sublimation In2(C6H9F3NO)2(Me)4(s) → In2(C6H9F3NO)2(Me)4(g) (C6H9F3NO has SMILES CC(C)(C)N=C([O-])C(F)(F)F), molecular crystal, space group P21/c, 2 formula units per primitive cell, hypothetical packing copied from the Al analogue, an ordered model of a disordered crystal by r²SCAN+rVV10//rev-vdW-DF2 (remark: the same calculation in rev-vdW-DF2 missed its lab check on differences between like compounds) => static sublimation energy without vibrational contributions 135.4 kJ/mol, approximate solid-to-gas enthalpy change at 298 K (static energy change − 2RT) 130.4 kJ/mol
the reaction Al(Me-amd)Cl* → Al(Me-amd)* + Cl* on Al-terminated θ-CuAl2(001), Me-amd: N,N'-dimethylacetamidinate by rev-vdW-DF2 => Al-Cl bond length in the transition state (breaking bond) 3.81 angstrom, magnitude of the TS imaginary frequency with the slab atoms held fixed 66 cm⁻¹, net charge on the adsorbate at the saddle point (Bader partitioning) -2.18 e, ΔE_ZPE‡ for the forward reaction -0.04 eV
bare GaAs(110), band of the Ga-Cl stretch of Cl bonded to Ga (one mode per cell) at the reacting site after the step HfCl4 → HfCl3* + Cl*, 1.4 nm² cell by rev-vdW-DF2 (remark: not checked against measurements; the product may have lower forms) => out-of-plane IR intensity per cell 4.4 km/mol
the transition state of the gas-phase reaction HfCpCl3 + Si(NH2)3 → HfCpCl2 + SiCl(NH2)3, doublet path; second reactant: a molecular model of a K centre, which is a threefold Si with an unpaired electron; surface modeled: silicon nitride by ωB97X-D3(BJ) (remark: another of the model's groups binds in the highest saddle, which may lie too low) => r_Hf–Cl (breaking bond) 2.54 angstrom, MBO of the breaking Hf–Cl bond 0.57, Si-Cl distance (forming bond) 2.35 angstrom, Mayer bond order (MBO) of the Si–Cl bond being formed 0.62